Compound  Space group  Theory  Result
LiBa3IrO6  C2/c  r²SCAN  effective hole mass mh parallel to [101] 13 m_0; mh* along b 41 m_0
CsSr2Nb3O10  P4/mmm  r²SCAN  valence-band hole effective mass within the ab plane 2.3 m_0
C28H24N6  P-1  r2SCAN+rVV10  effective mass of holes at 12° to the b-axis 6.0 m_0; effective mass of holes at 17° to the a-axis 8.1 m_0; hole effective mass at 20° from the c* axis 19 m_0
LaF3  P63/mmc  r²SCAN  valence-band hole effective mass within the ab plane 6.3 m_0; c-axis hole effective mass 0.55 m_0
ZrSiTe4  Cmc21  r2SCAN+rVV10  c-axis hole effective mass 0.42 m_0; mh* along b 0.62 m_0; hole effective mass along [100] 0.88 m_0
(NH4)2CuF4·2H2O  C2/c  r2SCAN+rVV10  effective hole mass mh parallel to [101] 7.6 m_0
Pb5(PO4)3I  P63/m  r²SCAN  c-axis hole effective mass 0.23 m_0
RbBi(SeO4)2  R-3  r²SCAN  valence-band hole effective mass within the ab plane 5.0 m_0; c-axis hole effective mass 6.5 m_0
CaV(CO3)2  R-3  r2SCAN+U  valence-band hole effective mass within the ab plane 13 m_0
Tl2HgReCl8  P-1  r2SCAN+rVV10  effective hole mass mh parallel to [1−10] 1.3 m_0
Rb3K2InBr6  C2/m  r2SCAN+rVV10  mh* along b 4.1 m_0; c-axis hole effective mass 5.7 m_0; hole effective mass perpendicular to the bc plane 41 m_0
Y2Cu2O5  Pnma  r²SCAN  hole effective mass along [100] 2.3 m_0; mh* along b 22 m_0; c-axis hole effective mass 47 m_0
POF  Pna21  r2SCAN+rVV10  c-axis hole effective mass 0.55 m_0; hole effective mass along [100] 1.2 m_0; mh* along b 6.6 m_0
C19H11NO2RuS  P-1  r2SCAN+rVV10  m* of holes at 8° from the c-axis 5.8 m_0; effective hole mass at 8 degrees from the direction perpendicular to the a–c plane 21 m_0
CuMgP4O12  C2/c  r²SCAN  m* of holes at 4° from the c-axis 5.6 m_0; mh* along b 8.1 m_0; effective mass of holes at 4° to the bc-plane normal 47 m_0
CuFe5(PO4)6  R3  r2SCAN+U  valence-band hole effective mass within the ab plane 3.4 m_0; c-axis hole effective mass 6.9 m_0
Tl2Ca2PuO6  C2/m  r²SCAN  mh* along b 3.8 m_0; m* of holes at 6° from the c-axis 4.9 m_0; effective mass of holes at 6° to the bc-plane normal 6.5 m_0
K2Li2TiSe4  I-42m  r2SCAN+rVV10  valence-band hole effective mass within the ab plane 1.8 m_0
BaCdF4  Cmc21  r²SCAN  hole effective mass along [100] 0.72 m_0; c-axis hole effective mass 17 m_0
Na2MnZr2Te6  C2/m  r2SCAN+rVV10  mh* along b 0.36 m_0; hole effective mass along [100] 0.46 m_0; mh* (⊥ ab plane) 7.0 m_0
Ca4Th3PuN8  R-3m  r²SCAN  valence-band hole effective mass within the ab plane 0.56 m_0; c-axis hole effective mass 2.8 m_0
FrAgAu2S2  C2/m  r2SCAN+rVV10  hole effective mass perpendicular to the bc plane 0.40 m_0; mh* along b 0.43 m_0; c-axis hole effective mass 1.1 m_0
Bi4CoS7  C2/m  r²SCAN  effective mass of holes at 6° to the a-axis 0.51 m_0; mh* along b 1.5 m_0; hole effective mass at 6° from the c* axis 2.0 m_0
C14H14N4O4Zn  Cc  r2SCAN+rVV10  effective mass of holes at 11° to the bc-plane normal 8.4 m_0; m* of holes at 11° from the c-axis 48 m_0
Ba4Hf3O10  I4/mmm  r²SCAN  valence-band hole effective mass within the ab plane 3.8 m_0; c-axis hole effective mass 3.7 m_0
La4Mn5Si4O22  C2/m  r2SCAN+U  mh* along b 4.2 m_0
Y2SnI2  R-3m  r2SCAN+rVV10  valence-band hole effective mass within the ab plane 0.51 m_0; c-axis hole effective mass 7.9 m_0
C19H13BrO3S  P-1  r2SCAN+rVV10  effective mass of holes at 6° to the a-axis 8.0 m_0; effective mass of holes at 9° to the b-axis 17 m_0
La3NS3  Pnma  r²SCAN  mh* along b 1.5 m_0; hole effective mass along [100] 2.4 m_0; c-axis hole effective mass 9.6 m_0
AgAlMo2O8  C2/c  r²SCAN  effective mass of holes at an angle of 15° to [101] 6.3 m_0; mh* along b 13 m_0; effective mass of holes at an angle of 4° to [10−1] 18 m_0
ordered Ge0.1875Si0.8125  P1  r²SCAN  effective mass of holes at 17° to the bc-plane normal 0.30 m_0; effective mass of holes at 15° to the b-axis 0.33 m_0; m* of holes at 16° from the c-axis 0.36 m_0
C14H18N2O5  P-1  r2SCAN+rVV10  effective mass of holes at 7° to the a-axis 12 m_0